Computed values

YSc2HfAs4 (P2/m); r²SCAN; theoretical E_gap: 0.00 eV
trigonal Ba₃Fe₂O₉Zn (P-3m1); r²SCAN+U; theoretical E_gap: 0.00 eV
triclinic Cr₂F₁₂K (P-1); r²SCAN+U+rVV10; theoretical E_gap: 0.00 eV
monoclinic C₂₁H₁₇AsO (P2₁); HSE; theoretical E_gap: 3.23 eV
orthorhombic Cs₃O₅Re (Cmcm); HSE; theoretical E_gap: 4.12 eV
Y3TiNi8 (R3m); r²SCAN; theoretical E_gap: 0.00 eV
orthorhombic NNd₃S₃ (Pnma); HSE (remark: 4f levels left out); theoretical E_gap: 2.02 eV
tetragonal BaBi₃Rh (I4mm); r²SCAN+rVV10; theoretical E_gap: 0.00 eV
Sc2SbSe (Pmma); r²SCAN; theoretical E_gap: 0.00 eV
rhombohedral As₂CaZr (R3m); r²SCAN; theoretical E_gap: 0.00 eV
monoclinic BiLaSe₃ (P2₁/m); HSE; theoretical E_gap: 1.47 eV
orthorhombic N₂Te₃Y₄ (Pnna); r²SCAN+rVV10; theoretical E_gap: 1.83 eV
KLiRu2O8 (C2/m); HSE; theoretical E_gap: 1.05 eV
rhombohedral Ag₆Al₂Zn₃ (R-3m); r²SCAN; theoretical E_gap: 0.00 eV
La4Sb2AsP (P2/m); HSE; theoretical E_gap: 0.00 eV
ZrRh4Zn2In (P4/mmm); r²SCAN; theoretical E_gap: 0.00 eV
C24H32Lu2O22 (P-1); HSE; theoretical E_gap: 4.17 eV
triclinic C₁₅H₁₈INO (P-1); HSE; theoretical E_gap: 4.01 eV
monoclinic C₁₂H₈CoN₂O₆ (C2/c); HSE; theoretical E_gap: 2.57 eV
rhombohedral Ba₂Cu₂FeO₆ (R-3m); HSE; theoretical E_gap: 0.00 eV
cubic Ca₆S₈Zr (Fm-3m); GW (G0W0@r²SCAN); theoretical E_gap: 3.85 eV
NaTlPu2Cl8 (P2/m); r²SCAN+rVV10; theoretical E_gap: 1.09 eV
K2Sc2P2O (I4/mmm); HSE; theoretical E_gap: 0.62 eV
MnTiTe4 (P-3m1); HSE; theoretical E_gap: 0.00 eV
monoclinic KO₈Os₂Tl (C2/m); HSE; theoretical E_gap: 1.77 eV
monoclinic CePuRb₂Se₄ (P2/m); HSE; theoretical E_gap: 2.21 eV
NiSi(BO3)2 (R-3); HSE; theoretical E_gap: 5.78 eV
Ni3PtSe8 (R-3m); HSE; theoretical E_gap: 0.00 eV
triclinic C₁₄H₂₀N₆O₈S₂Zn (P-1); HSE; theoretical E_gap: 2.84 eV
monoclinic ordered BaI₁.₅Br₀.₅ (C2/m); HSE; theoretical E_gap: 4.81 eV
tetragonal AmB₂Li₄O₆ (P4₂/mnm); HSE; theoretical E_gap: 0.53 eV
monoclinic CaCuH₄Rb (P2₁/m); HSE; theoretical E_gap: 3.70 eV